r2SCAN and r2SCAN+rVV10 gives SiSeS (C2/m) a clamped-ion dielectric permittivity ε(∞) of 4.34, a vibrational part of the static dielectric constant of 1.18, a refractive index n of 2.08, a birefringence of 0.451, a sub-gap reflectivity R of 0.123 and an electronic polarizability volume of 9.91 Å³ per formula unit.
r2SCAN predicts that BaSi2P2 (P42mc) has a Kurtz–Perry effective second-harmonic generation coefficient dKP of 29.6 pm/V, a max. d_SHG (all polarizations parallel) of 58.0 pm/V and a Miller δ of 0.045 pm/V.
r2SCAN predicts that Rb3AuSi4 (Pmmn) (300 K) has a median phonon mean free path for heat conduction of 12 nm, a κ-weighted median phonon speed of 1.5 km/s and a median lifetime of the phonons responsible for heat conduction of 6.8 ps.
r2SCAN gives Ca2Mg2CuP3 (P63/mmc) a clamped-ion dielectric permittivity ε(∞) of 8.52, a vibrational part of the static dielectric constant of 6.74, a refractive index n of 2.92, a birefringence of 0.131, a sub-gap reflectivity R of 0.240 and an electronic polarizability volume of 27.6 Å³ per formula unit.
r2SCAN predicts that CrTiVSe4 (Cm) has an rms atomic displacement of chromium per Cartesian direction at 298 K of 0.079 Å, an rms atomic displacement of titanium per Cartesian direction at 298 K of 0.089 Å, an rms atomic displacement of vanadium per Cartesian direction at 298 K of 0.080 Å and an rms atomic displacement of selenium per Cartesian direction at 298 K of 0.079 Å.
r2SCAN predicts that PbAl2S4 (Cccm) (300 K) has a cutoff frequency for 50% of the phonon heat transport of 179 1/cm and a cutoff frequency for 90% of the phonon heat transport of 319 1/cm.
r2SCAN predicts that tricalcium divanadate (C2/m) (remark: has imaginary modes; without LO-TO splitting) has a maximum zone-center phonon frequency (no LO-TO splitting) of 932 1/cm.
r2SCAN predicts that CaH4C4O6 (C2221) (remark: signs depend on the cell's orientation) has a linear electrooptic coefficient r41 (electronic only) of 0.40 pm/V, a linear electrooptic coefficient r63 (electronic only) of 0.33 pm/V and a linear electrooptic coefficient r52 (electronic only) of 0.39 pm/V.